Simulation summary

crystal  symmetry  case  method  result
MgAuAg3  C2/c  Cu substituting for Mg, 1 in 6  PBEsol  substitution energy 1.30 eV
TaNb7 (100)  I4/mmm  11.6 Å thick  WC  density of states within about 0.2 eV of the Fermi level 1.438 states/eV per atom